formula  space group  case  method  remark  result
hydroxylated α-Al2O3(0001), with 15.3 bridging OH per nm²  -  surface O atom (bonded to 2 Al, and to Si of the adsorbate; accepting an H bond from O; 0.1 Å above the adsorbate-free surface's top heavy atom) beside the adsorbed product of the step O-H* + SiH(NMe2)3 → O-SiH(NMe2)2* + HNMe2, coverage 0.73 per nm²  HSE06 ΔSCF on r2SCAN+rVV10 geometries  its lab check passed, but had no case like this; the product may have lower forms  O 1s core-electron binding energy (CEBE) from the adsorbate-free substrate's vacuum level on a scale anchored to one measured line 535.02 eV; O 1s relative binding energy (substrate line set to zero) 0.87 eV
AlN(0001) surface terminated by NH2 on three quarters of the top Al and by NH3 on the remaining quarter  -  reaction N-H* + HfCl4 → N-HfCl3* + HCl, surface cell area 1.00 nm²  r2SCAN+rVV10  the polar slab has an unscreened field  Hf–N bond length of the newly formed bond in the product 2.31 Å
a free-standing (110) film of 8 cation layers cut from polar orthorhombic (Pca21) HfO2  -  polar axis c, with 1 × (O replaced by NH) on each face per 36 Å² cell  one-shot HSE06 on r2SCAN+rVV10 orbitals and geometries  this method missed its lab check; sensitive to the arrangement of H; the k-mesh can miss a band edge  IP (bulk VBM, average of both sides) 6.91 eV
cubic BAs  F-43m  Sn on B's site, charge +1, no free-carrier scattering, 1e20 defects/cm³  r2SCAN + T-matrix and Boltzmann transport  this method missed its lab check on dopants that give free carriers  κ_lat at 300 K with boundary scattering (L = 20 nm) 18.0 W/m-K; κ_lat at 300 K with boundary scattering (L = 100 nm) 45.4 W/m-K; κ_lat at 300 K with boundary scattering (L = 1000 nm) 83.1 W/m-K
the gas-phase dissociation NbOF → NbO + F  -  -  B2GP-PLYP-D3(BJ)//ωB97X-D3(BJ)  not checked against measurements  energy required to break the bond at T = 0 K 5.79 eV
an isolated pair of neutral C and Rh atoms  -  lowest electronic state found, relative to the separate atoms  scalar-relativistic MP2  not checked against measurements  interatomic potential at 1 Å 23.77 eV; interatomic potential at 1.1 Å 9.452 eV; interatomic potential at 1.2 Å 1.157 eV
IrAl  Pm-3m, No. 221  -  DFT-r2SCAN  not checked against measurements; pairs of vacancies form at almost no cost in this crystal  Schottky defect formation energy per formula unit, non-interacting defects -0.21 eV; antisite pair formation energy (non-interacting defects) 6.11 eV; EFP(Ir) for a non-interacting vacancy and interstitial 8.17 eV; EFP(Al) for a non-interacting vacancy and interstitial 8.80 eV
amorphous Ta3N5  -  reaction Ta-N + H2O → Ta-OH + H-N of one molecule with one Ta-N bond, lowest found in a search over such bonds  r2SCAN+rVV10  this method missed its lab check on reaction energies; a learned potential made the glass; the search is unsure in glasses with a metal; the attacked bond doesn't fully break  energy of the product minus that of the free molecule plus the empty glass -1.59 eV
gaseous Ir(OH)2  -  name: dihydroxoiridium  CCSD(T)//ωB97X-D3(BJ)  not checked against measurements  negative-ion vertical detachment energy 2.21 eV
TiB2  P6/mmm  Ni migration by the interstitial mechanism  optB86b-vdW on r2SCAN geometries  not checked against measurements  migration barrier within the (001) plane 0.33 eV; upper bound on the migration barrier for three-dimensional diffusion 1.44 eV
Ti_Ru at the Σ3 (112)[1-10] STGB in CsCl-type RuAl  -  A = 0.87 nm² per solute  RPBE  not checked against measurements  minimum segregation energy over all sites, relative to a substitutional site in bulk RuAl (negative if bound) -0.76 eV
amorphous In-Ga-Zn oxide (In:Ga:Zn = 1:3:6)  -  O atom (bonded to 1 In, 1 Ga and 2 Zn; 2.48 Å from the defect) at interstitial H (charge -1; as H on metal; nearest metals Ga at 1.6 Å, Zn at 1.9 Å, Ga at 2.5 Å, Zn at 3.2 Å and Zn at 3.5 Å)  HSE06 on r2SCAN geometries  such values missed their lab check; a learned potential made the glass; usually not the lowest form at this charge  ¹⁷O quadrupolar coupling constant C_Q 3.55 MHz